First-principles data

C8H6F3NO (P-1, no. 2), P = 1.5 GPa; evGW@r2SCAN; theoretical minimum direct energy gap: 6.484 eV